Simulation summary

Calculations on a free-standing (-111) film of 6 cation layers cut from monoclinic (P21/c) Hf0.5Zr0.5O2 (Hf and Zr in alternate planes, bare, doped with 1 Zn for Hf and 1 O vacancy per 44 Å² cell, dopants in the second cation layer) with one-shot HSE06 on r²SCAN+rVV10 orbitals and geometries (remark: the same calculation in r2SCAN+rVV10 missed its lab check) yield a segregation energy from the film's middle (negative if favorable) of -0.343 eV per Zn.